Computed values

- HfY2MgO6 [P21/c, monoclinic]: r²SCAN orientationally averaged effective hole mass (harmonic average) 1.211 m_e
- ZrHf3S2Se6 [Pm, monoclinic]: mTASK orientationally averaged effective hole mass (harmonic average) 0.331 m_e
- Cd3ZnMg4Te8 [C2, monoclinic]: r2SCAN+D3(BJ) orientationally averaged effective hole mass (harmonic average) 0.348 m_e
- Zn6Mg2Se3STe4 [Fmm2, orthorhombic]: r²SCAN orientationally averaged effective hole mass (harmonic average) 0.361 m_e, formation energy referenced to the Pmm2 phases of MgZn3Se2Te2 and MgZn3S2Te2 4.777 meV per atom
- CdZnSiF8 [Cm, monoclinic]: r²SCAN (remark: doubtful) orientationally averaged effective hole mass (harmonic average) 3.705 m_e
- SnCs2Cl2I2 [I4/mmm, tetragonal]: r²SCAN orientationally averaged effective hole mass (harmonic average) 0.283 m_e
- NbTlNa2O4 [I-42m, tetragonal]: PBEsol orientationally averaged effective hole mass (harmonic average) 1.958 m_e
- In4AlP2As3 [Cm]: r2SCAN+D4+SOC orientationally averaged effective hole mass (harmonic average) 0.141 m_e